compound	system	theory	remark	result
nitrided SiO2 on the polar faces of 4H-SiC	Si atom (bonded to 2 O at 1.61 to 1.66 Å, 1 N at 1.75 Å and 1 Si at 2.45 Å; 1.4 Å from the defect's centre; 1.3 Å into the amorphous SiO2 from the interface at the Si face (0001) of 4H-SiC) at an O vacancy (charge 0; 0.9 Å into the amorphous SiO2 from the interface at the Si face (0001) of 4H-SiC) in a stack	PBEsol ΔSCF on HSE06 geometries	atoms' shifts narrowly missed their lab check; one small model of the interface; the frozen core made Si's shifts 12% too large in test molecules	Si 2p CLS vs. the same atom with the defect absent -0.70 eV; contribution of initial-state effects to the silicon 2p XPS shift compared with the same atom without the defect -0.09 eV; core-hole screening contribution to the Si 2p shift with respect to the same atom in the absence of the defect -0.61 eV
gaseous CoCp(CO)	name: carbonyl(cyclopentadienyl)cobalt	r²SCAN-D4//ωB97X-D3(BJ)	the singlet is spin-contaminated, so the true gap is probably about twice this	triplet-to-singlet electronic energy change 0.49 eV
low-density amorphous structure of InGaZnO₄ at 5.24 grams per cubic centimetre	O atom (bonded to 1 In, 1 Ga and 1 Zn at 1.83 to 2.21 Å), no defects, quench #8	LAK on r²SCAN geometries	such values missed their lab check; a learned potential made the glass	¹⁷O quadrupolar coupling constant C_Q 4.74 MHz
electron-induced dipolar dissociation of gaseous FeOF₂ into F⁻ and FeOF⁺	-	ωB97M-V//ωB97X-D3(BJ)	not checked against measurements; a ground state's spin is unsure	0 K thermochemical limit for the reaction 10.91 eV
amorphous SiO2 with 4.1 Si-CH3 per nm²	N atom (in a molecule with no bond to the surface; bonded to 2 N) of intact adsorbed benzotriazole, coverage 0.69 per nm²	HSE06 ΔSCF on r²SCAN+rVV10 geometries	its lab check passed, but had no case like this; one small patch, and a learned potential made the glass	BE(N 1s) relative to E_vac of the surface prior to adsorption (single-line experimental calibration) 405.01 eV
pyrrole adsorbed on bare Ir(111)	intact molecule, surface coverage 0.98 nm^-2	r²SCAN+rVV10	-	closest bonding distance of adsorbate C to surface Ir 2.12 Å; closest bonding distance of adsorbate N to surface Ir 2.14 Å; largest change in C-N bond length on adsorption 0.102 Å; largest change in d(C–C) from the free to the adsorbed molecule 0.062 Å; largest change in N-H bond length on adsorption 0.014 Å
iridium-doped penta-PdS₂ monolayer, iridium on the palladium site, free-standing	-	HSE	such sites, shapes and spins missed their lab check	total spin moment, charge state -1 0.0 μ_B; nearest-neighbour Ir–S distance in charge state -1 2.26 Å; Bader net charge on iridium in charge state -1 0.24 e
CO_S defect in free-standing single-layer 2H-MoS₂	-	r²SCAN+rVV10 + spin-orbit coupling	such values missed their lab check	transition level ε(+1/0) measured from the VBM -0.25 eV; transition level ε(+1/0) measured down from the CBM 1.98 eV; position of the +1/0 defect transition level relative to E_vac -6.38 eV; transition level ε(0/-1) measured from the VBM 1.16 eV; transition level ε(0/-1) measured down from the CBM 0.57 eV; position of the 0/-1 defect transition level relative to E_vac -4.97 eV